HSE06 run on Y2ZnMnO6 (No. 12), neutral native O interstitial, 40-atom host supercell, chemical potentials taken from the elemental phases (remark: doubtful: it includes the strain energy of another functional's geometry) finished: formation enthalpy = 3.64 eV
PBEsol run on PtCoRh4Al6 (No. 38) finished: computed band gap Eg = 0.00 eV